First-principles data

Crystal  Case  Method  Remark  Distance between the attacked Al and the leaving O [Å]  Al–Br distance (attacked atom to the molecule's Br) [Å]  Interatomic distance between the reacting molecule's Br and the migrating H [Å]  Distance between the leaving O and the transferred H [Å]
vitreous Al3O3N  reaction Al-O + HBr → Al-Br + H-O of one molecule with one Al-O bond, at one 1.84 Å bond picked as typical, with the attacked Al bonded to 4 O and 1 N, and the leaving O to 3 Al at angles of 95° and 122° to the bond, in the product  r²SCAN+rVV10  a learned potential made the glass; other bonds change too; the attacked bond doesn't fully break  2.00  2.61  2.70  0.99